According to r2SCAN, CaNb3Se6 (P63/mcm) has a L* (CIELAB colour) of 69, a CIELAB a* of -3, a b* of 1 and a CIELAB chroma of 3.
According to HSE06, RbK2GdF6 (C2/m) has a calculated Eg (direct) of 7.85 eV.
At the r2SCAN level, Ru3Al2B2 (Cmmm) shows a shear modulus G of 116 GPa, an E of 302 GPa, a Poisson's ratio (μ) of 0.30, a crystallographic density Dx of 8.08 g/cc, a modulus of hydrostatic compression of 252 GPa and a universal anisotropic index of 0.29.
At the r2SCAN level, metascolecite (CaAl₂Si₃O₁₀·2H₂O) shows an electron effective mass along a direction 2° from the reciprocal axis c* of 0.52 m_e and a me* perpendicular to that axis of 0.53 m_e.
According to r2SCAN, MnPdAu₂ (P4/mmm) has a manganese 3d density of states at the Fermi energy per eV per manganese atom of 0.18, a palladium 4d density of states at the Fermi energy per eV per palladium atom of 0.21 and a gold 5d density of states at the Fermi energy per eV per gold atom of 0.056.
At the HSE06 level, C₇H₉BrClNO₄ (P1̄) shows a calculated Eg of 4.96 eV.
At the r2SCAN+U level, trititanium pentoxide (C2/m) shows a conduction-band effective mass of 2.50 m_e.
At the r2SCAN level, Rh₃GaB (P6₃/mmc) shows a number of 2p electrons per boron atom in filled states of 2.2 and a barycentre of the filled part of the B 2p band referenced to the Fermi energy of -5.54 eV.